Simulation summary

Calculations on W(Hf)–Si(Hf) in monoclinic hafnium dioxide (net spin 1 μB at charge -1 and 2 μB at charge -2, in a metastable form at charge -1) with HSE06 hybrid DFT (remark: may be a broken-symmetry spin state; the host also self-traps holes; such energies were too low in their lab check) yield a vertical emission energy for recombination of a valence band hole with the defect in charge state -2 of 3.48 eV.

With DFT (PBEsol), we obtain for O on Se's site next to a vacancy of W in 2H-WSe2 in P63/mmc (2H polytype, at the measured lattice, charge -3, Cs symmetry, local vibrational mode: the highest of 4) a harmonic vibrational frequency of 595 1/cm.